Simulation summary

Compound & Symmetry & Case & Theory & Result \\
\hline
hexagonal Fe$_3$Zr$_2$Si(10$\bar{1}$2) & P6$_3$/mmc & slab: large & r2SCAN & COOH adsorption energy (r2SCAN) -2.60 eV; HCOO adsorption energy (r2SCAN) -4.09 eV; E$_{ads}$(COOH) − E$_{ads}$(HCOO) (r2SCAN) 1.484 eV \\
cubic Ni$_2$MnMg$_3$(1 1 1) & Fd$\bar{3}$m & - & r2SCAN & COOH adsorption energy (r2SCAN) -1.76 eV \\
trigonal Al$_2$Fe$_3$Si(10$\bar{1}$2) & P$\bar{3}$m1 & - & r2SCAN & COOH adsorption energy (r2SCAN) -1.67 eV; HCOO adsorption energy (r2SCAN) -2.30 eV; E$_{ads}$(COOH) − E$_{ads}$(HCOO) (r2SCAN) 0.63 eV \\
tetragonal Ni$_9$LaSi$_2$(1 0 0) & I4$_1$/amd & - & r2SCAN & COOH adsorption energy (r2SCAN) -2.19 eV; HCOO adsorption energy (r2SCAN) -2.89 eV; E$_{ads}$(COOH) − E$_{ads}$(HCOO) (r2SCAN) 0.702 eV \\
monoclinic Au$_{11}$SrGe & C2/m & - & r2SCAN & COOH adsorption energy (r2SCAN) -0.64 eV; HCOO adsorption energy (r2SCAN) -1.20 eV; E$_{ads}$(COOH) − E$_{ads}$(HCOO) (r2SCAN) 0.56 eV \\
monoclinic GaAu$_{11}$Sr(1 1 $\bar{1}$) & C2/m & slab: large & r2SCAN & COOH adsorption energy (r2SCAN) -1.23 eV; HCOO adsorption energy (r2SCAN) -2.15 eV; E$_{ads}$(COOH) − E$_{ads}$(HCOO) (r2SCAN) 0.915 eV \\
rhombohedral Fe$_7$V$_6$(10$\bar{1}$1) & R$\bar{3}$m & - & r2SCAN & COOH adsorption energy (r2SCAN) -2.66 eV; HCOO adsorption energy (r2SCAN) -3.65 eV; E$_{ads}$(COOH) − E$_{ads}$(HCOO) (r2SCAN) 0.987 eV \\
tetragonal Fe$_5$Si$_2$B(0 0 1) & I4/mcm & - & r2SCAN & COOH adsorption energy (r2SCAN) -1.54 eV; HCOO adsorption energy (r2SCAN) -2.34 eV; E$_{ads}$(COOH) − E$_{ads}$(HCOO) (r2SCAN) 0.8 eV \\
monoclinic GaAu$_{11}$Ba(1 1 0) & C2/m & - & r2SCAN & COOH adsorption energy (r2SCAN) -1.54 eV; HCOO adsorption energy (r2SCAN) -1.85 eV; E$_{ads}$(COOH) − E$_{ads}$(HCOO) (r2SCAN) 0.309 eV \\
rhombohedral Sn$_2$Au$_7$(0001) & R$\bar{3}$m & - & r2SCAN & COOH adsorption energy (r2SCAN) -1.09 eV; HCOO adsorption energy (r2SCAN) -1.52 eV; E$_{ads}$(COOH) − E$_{ads}$(HCOO) (r2SCAN) 0.438 eV \\
triclinic GaAu$_4$Cu$_5$ & P$\bar{1}$ & - & r2SCAN & COOH adsorption energy (r2SCAN) -0.60 eV; HCOO adsorption energy (r2SCAN) -1.41 eV; E$_{ads}$(COOH) − E$_{ads}$(HCOO) (r2SCAN) 0.814 eV \\
Hf2Mn3Ni & R-3m & (10-11) surface, slab: large & r2SCAN & COOH adsorption energy (r2SCAN) -2.94 eV; HCOO adsorption energy (r2SCAN) -4.02 eV; E$_{ads}$(COOH) − E$_{ads}$(HCOO) (r2SCAN) 1.081 eV \\